At the r2SCAN+rVV10 level, the etch step (*O)3Si(OH) + H3PO4(g) → (*O)2Si(OH)(OPO(OH)2) + *OH (H3PO4 breaking the Si-O back bond) on α-cristobalite SiO2(101) with 4.9 single silanols per nm² (1.63 nm² cell) (remark: so low a frequency is only rough) shows a lower limit of the transition-state imaginary vibrational frequency of 67 cm^-1.
According to r2SCAN+rVV10, the reaction Si(SiH3)4(g) → Si(SiH3)3* + SiH3* (dissociative adsorption) at the two atoms of one dimer (bare Si and bare Si) on otherwise Cl-passivated Si(001)-(2 × 1) surface (lateral cell size 2.36 nm²) (remark: so low a frequency is only rough) has a lower limit of the transition-state imaginary vibrational frequency of 131 cm^-1.